First-principles data

r2SCAN gives O_i in amorphous InGaZnO₄ generated with a cooling rate of 3 K/ps (local structure when q = 0: peroxide unit, one O bound to Zn/In/In at 2.05/2.24/2.26 Å, the other to In/In at 2.13/2.17 Å) (remark: a learned potential made the glass; not checked against measurements, and a related check on crystals missed; one site in one model; includes a lasting rearrangement of the glass) a transition level above valence band (0/-2) of 0.74 eV. r2SCAN molecular dynamics predicts that the recoil ejection of Cl from the surface of Si(100)-(2×1) surface with one OH and one H per dimer (all OH on one side of the dimer row) after substitution of Cl for OH at 3.4 sites/nm² (outward normal impulse on an outermost chlorine atom bound to 1 surface silicon atom, 1.18 nm² simulation cell at 0 K) (remark: this method missed its lab check on differences between elements' cohesive energies) has a threshold recoil energy of 4.97 eV and a ratio of the threshold recoil energy to the frozen-atom removal energy of 1.21. rev-vdW-DF2 gives 1,3-cyclohexadiene on Ru(101̄1) (0.93 nm² cell, chd: 1,3-cyclohexadiene) (remark: not checked against measurements; at best metastable in rev-vdW-DF2) a mean adsorption energy per adsorbate (negative if bound) (1.1 per nm²) of -2.73 eV. HSE06 on r2SCAN geometries predicts that a Zn atom (bonded to 4 O; to 5 O without the defect; 2.67 Å from the defect) at interstitial H (charge +1; as a hydroxyl; nearest metals Zn at 2.3 Å, In at 2.4 Å, Ga at 2.5 Å, Zn at 2.7 Å and In at 3.0 Å) in amorphous In-Ga-Zn-O (In:Ga:Zn = 4:2:3) (remark: such values missed their lab check; a learned potential made the glass; includes a lasting rearrangement of the glass; the sign means little, as η is near 1) has a quadrupole coupling C_Q of ⁶⁷Zn of -9.7 MHz. r2SCAN+rVV10 predicts that a free-standing (-111) film of 5 cation layers cut from monoclinic (P21/c) HfO2 (with 1 × (O replaced by 2 Cl) on each face per 44 Å² cell) (remark: not checked against measurements; the k-mesh can miss a band edge) has an electron affinity (from the bulk band edge, mean of both faces) of 3.50 eV. r2SCAN molecular dynamics predicts that a recoiling Ge atom in SiGe in F-43m (bonded to 4 Si, 144-atom cell at 0 K, kicked along [-0.08 -1 -0.75], 33° from pointing at a bonded neighbour, on a line that passes 0.6 Å from the Ge atom 3.9 Å ahead, one trajectory after a recoil of 17.2 eV) has a kinetic energy of the struck atom (at 663.88 fs) of 0.25 eV. HSE06 gives Oᵢ–C_Al in sapphire (aluminum(III) oxide) (charge +2, spin 1/2, about C1 symmetry, nucleus: Al with 6 O at 1.79 to 2.10 Å, 1.93 Å from the atom with the most spin) (remark: the isotropic part lacks core polarization) an isotropic ²⁷Al hyperfine coupling a of -14.2 MHz and an axial ²⁷Al hyperfine coupling b (A∥ = a + 2b) of 0.99 MHz. PBEsol gives wurtzite-structure Al₀.₆₇Sc₀.₃₃N with 12.5% of its cation sites occupied by B (zero external stress, random alloy modelled by one Al₂₆Sc₁₆B₆N₄₈ SQS) a static permittivity perpendicular to c (at fixed strain) of 11.26 and a static permittivity along c (at fixed strain) of 18.17. r2SCAN+rVV10 predicts that a surface Si atom (bonded to 3 N, and to O of the adsorbate; 0.2 Å below the adsorbate-free surface's top heavy atom) beside intact adsorbed CO on bare (0001) β-Si₃N₄ (adsorption density 0.67 nm⁻²) (remark: the surface is metastable, as it has a lower form) has a shortest bond length Si-N of 1.70 Å, a longest bond length Si-N of 1.76 Å and a bond length Si-O (to the adsorbate) of 1.80 Å. RPA@PBEsol//r2SCAN+rVV10 gives acetic acid adsorbed on α-quartz SiO2(0001) with 9.7 geminal silanols per nm² (molecularly adsorbed at 0.70 per nm²) (remark: the same calculation in CCSD(T)-corrected RPA+rSE missed its lab check) an adsorption energy (negative if bound) of -0.53 eV. HSE06 gives the Nᵢ defect in B4 zinc monoxide (charge +2, spin 1/2, about Cs symmetry, nucleus: O with 1 N at 1.36 Å and 1 Zn at 2.04 Å, 1.36 Å from the atom with the most spin) (remark: this charge is never the stable one) an isotropic ¹⁷O hyperfine coupling a of -17.3 MHz, an axial ¹⁷O hyperfine coupling b (A∥ = a + 2b) of -25.3 MHz, a quadrupole coupling eQVzz/h of ¹⁷O of -11.4 MHz, a field-gradient asymmetry η of 0.08, a net spin on the atom (in its Voronoi cell) of 0.131 electrons and a net s spin on the atom (in its PAW sphere) of 0.003 electrons. r2SCAN+rVV10 predicts that CO on substrate-free monolayer h-BN (molecularly adsorbed at 0.74 per nm²) has a deformation energy of the surface of 0.00 eV, a deformation energy of the adsorbate of 0.00 eV, an interaction energy of the deformed adsorbate and surface of -0.12 eV, a nonlocal dispersion term of the adsorption energy of -0.08 eV, a zero-point energy change on adsorption of 0.01 eV and a highest harmonic wavenumber of the adsorbate of 2185 cm-1. optB88-vdW//rev-vdW-DF2 predicts that CH₃CHCH on Ni-terminated δ-Ni₂Si(100), axes b < a < c (remark: the same calculation in rev-vdW-DF2 missed its lab check) has a formation energy (against CH4(g) and H2(g)) of 2.18 eV. r2SCAN gives Va_C–B_Si in 4H-carborundum (4H structure, charge state -1, at the carbon site coordinated by 4 Si at 1.88 to 1.90 Å and the silicon site coordinated by 4 C at 1.88 to 1.89 Å) (remark: the vacancy's electrons may be shared out unevenly) a Bader charge of C (mean over 3 atoms 2.1 Å from the defect's centre) of -2.62 e, a Bader charge of Si (one atom 2.3 Å from the defect's centre) of 1.89 e, a Bader charge of Si (one atom 2.5 Å from the defect's centre, the lower in value of 2 sorts there) of 1.74 e, a Bader charge of Si (one atom 2.5 Å from the defect's centre, the higher in value of 2 sorts there) of 1.87 e, a Bader charge of C (one atom 3.0 Å from the defect's centre) of -2.74 e and a Bader charge of Si (mean over 3 atoms 3.1 Å from the defect's centre) of 2.71 e. PBEsol ΔSCF on r2SCAN+rVV10 geometries gives an O atom (bonded to 3 W of the surface) of reacted MoOCl4 (split into Cl2Mo (on W), O (on W) and 2 × Cl (on W)) on clean W(110) (adsorption density 0.88 nm⁻²) (remark: its lab check passed, but had no case like this; other products may be lower) a core-level O 1s binding energy (from the Fermi level, calibrated to one measured line) of 530.80 eV. PBE0-D3(BJ)//ωB97X-D3(BJ) gives the gas-phase dissociative ionization e⁻ + C3H8 → C2H5 + CH3⁺ + 2 e⁻ (parent molecule: propane) a thermochemical threshold energy at 0 K of 13.65 eV. HSE06 on r2SCAN+rVV10 geometries gives polar orthorhombic (Pca21) Hf₀.₅Zr₀.₅O₂ (stress-free, single Hf₁₆Zr₁₆O₆₄ special quasirandom structure, collective polarization reversal through the Pbcm intermediate with oxygen crossing the cation planes) (remark: not checked against measurements) a switching barrier of 181.5 meV per formula unit. RPBE predicts that the Fᵢ defect in elemental tantalum in Im3̄m, No. 229 (at the energy minimum of the migration path) (remark: the same calculation in PBEsol missed its lab check) has a lowest principal value of the elastic dipole (positive if it expands the crystal) of 11.0 eV, a middle principal value of the elastic dipole (positive if it expands the crystal) of 11.0 eV and a highest principal value of the elastic dipole (positive if it expands the crystal) of 16.3 eV. CCSD(T)//ωB97X-D3(BJ) predicts that the gas-phase dissociative electron attachment e⁻ + AlMe(SiH3) → AlMe + SiH3⁻ (remark: not checked against measurements) has a thermochemical threshold energy at 0 K of 0.02 eV. transition-state theory on optB88-vdW//r2SCAN+rVV10 gives the reaction BuSH → SBu* + H* (by S-H scission, with the H going to the surface's O; BuSH = butanethiol) on O-precovered Mo(110) (θ = 0.5 ML, threefold hollows, 2×1 structure) (1.12 nm² periodic slab, gas held at 10 Pa) (remark: r2SCAN+rVV10 missed its lab check on sticking probabilities; the product can fall back, so it assumes a further step that takes 1 s) a log10 of the net rate per site in s⁻¹, ignoring competing reactions (150 °C) of 2.2, a log10 of the net rate per site in s⁻¹, ignoring competing reactions (250 °C) of 0.9, a log10 of the net rate per site in s⁻¹, ignoring competing reactions (350 °C) of -1.4 and a log10 of the net rate per site in s⁻¹, ignoring competing reactions (450 °C) of -3.1. B2GP-PLYP-D3(BJ)//ωB97X-D3(BJ) gives gas-phase OH⁺ formation via e⁻ + SnF(OH)₃ → SnF(OH)₂ + OH⁺ + 2e⁻ (remark: not checked against measurements) a thermochemical threshold energy at 0 K of 16.61 eV. a collision-limit estimate on ωB97M(2)//PBE0-D3(BJ) predicts that the gas-phase reaction Fe(PF3)4 → Fe(PF3)3 + PF3 (remark: not checked against measurements) has a log10 of an upper bound on the high-pressure rate constant in s⁻¹ (200 °C) of -1.1, a log10 of an upper bound on the high-pressure rate constant in s⁻¹ (300 °C) of 2.4 and a log10 of an upper bound on the high-pressure rate constant in s⁻¹ (400 °C) of 4.9. PW6B95-D3(BJ)//ωB97X-D3(BJ) gives the gas-phase ligand exchange TiCpCl3 + Si2H6 → TiHCpCl2 + SiH3SiH2Cl (remark: not checked against measurements) an activation enthalpy at 298 K (from separated reactants, singlet path) of 95.3 kJ/mol. r2SCAN on r2SCAN+rVV10 geometries predicts that a C atom (in CO; bonded to O, and to Ir of the surface; one of 2 alike) of reacted Cr(CO)6 (split into C4CrO4 (on Ir) and 2 × CO (on Ir)) on bare Ir(111) (coverage 0.98 per nm²) (remark: other products may be lower) has a Bader charge of C (ground state) of 1.01 e, a Bader charge of C (with the core hole, counting its charge) of 0.32 e and an adsorbate's gain of Bader electrons with the core hole (which overstates the charge transfer) of 1.12. PBEsol + Boltzmann transport gives CuS2 in Pnnm (remark: the same calculation in r2SCAN missed its lab check) a phonon-limited resistivity at 673 K (along a) of 36.7 μΩ cm, a phonon-limited resistivity at 673 K (along b) of 55.8 μΩ cm, a phonon-limited resistivity at 673 K (along c) of 51.1 μΩ cm and a phonon-limited resistivity at 673 K (averaged over directions) of 46.3 μΩ cm. r2SCAN+rVV10//rev-vdW-DF2 gives WI₃ adsorbed on the Si-terminated (112) surface of tetragonal WSi₂ (remark: the same calculation in rev-vdW-DF2 missed its lab check) an adsorption energy (negative if bound) of -6.11 eV and a formation energy (against W(s), HI(g) and H2(g)) of -4.50 eV. HSE06 (partly with r2SCAN force constants) + T-matrix and Boltzmann transport predicts that interstitial Cu in wurtzite GaN in P63mc (charge +1, no free-carrier scattering, averaged over directions) (remark: the same calculation in r2SCAN missed its lab check on dopants that give free carriers; the defect's scattering is probably a little low) has a threshold defect concentration (lowering the lattice thermal conductivity at 300 K by 10%) of 5.3e+18 cm⁻³ and a threshold defect concentration (lowering the lattice thermal conductivity at 300 K by 50%) of 8.3e+19 cm⁻³. rev-vdW-DF2 predicts that SiBrN(CH₃)₂ adsorbate on TaSi₂(101̄2), Si-terminated has a net Bader charge on the adsorbate of -0.68 e, a work function change on adsorption (one adsorbate per 1.53 nm²) of -0.39 eV and a highest harmonic wavenumber of the adsorbate of 3036 cm-1. RPBE//rev-vdW-DF2 gives the reaction Rh(acac)3* → Rh(CH3C(O)CHC(CH2)O)(acac)2* + H* on Si-terminated MnP-type RhSi(011) (axes b < a < c) (acac: acetylacetonate) (remark: the barrier may be too low, as DFT didn't follow the whole path) an energy of the transition state relative to the gas-phase reactant of 1.98 eV. r2SCAN+rVV10 predicts that polar orthorhombic (Pca21) HfO₂ with Lu on 12.5% of the cation sites and Nb on 12.5% of the cation sites (σ = 0, one Hf₂₄Lu₄Nb₄O₆₄ SQS supercell, coherent polarization reversal with polar/spacer layer exchange) (remark: another path to the same state is lower) has a volume per cation site (at the transition state) of 35.40 Å³ and a computed band gap (at the transition state) of 3.85 eV. r2SCAN predicts that an O atom (bonded to 4 In; 3.02 Å from the defect) at interstitial H (charge -1; as a hydroxyl; nearest metals In at 2.6 Å, Ga at 2.7 Å, In at 2.8 Å, In at 2.9 Å and In at 2.9 Å) in amorphous In-Ga-Zn-O (In:Ga:Zn = 2:2:1) (remark: not checked against measurements; a learned potential made the glass; the structure isn't a minimum in HSE06; metals trap two of the electrons, and in HSE06 such forms are almost never as stable as charge +1; includes a lasting rearrangement of the glass; without the cell's charged background, about 0.2 eV higher per unit of positive charge; with the core hole its sign may differ) has an initial-state O 1s binding-energy shift (relative to its element's mean in the defect-free film) of -0.15 eV and an initial-state O 1s binding-energy shift (relative to the same atom without the defect) of -0.09 eV. detailed balance with unit sticking on rev-vdW-DF2 predicts that CH₃OH adsorbate on Mo₃Si(110), Si-terminated (remark: this method missed its lab check on binding energies) has a log10 of the desorption rate constant in s⁻¹ (200 °C) of 9.2, a log10 of the desorption rate constant in s⁻¹ (300 °C) of 10.4 and a log10 of the desorption rate constant in s⁻¹ (400 °C) of 11.2.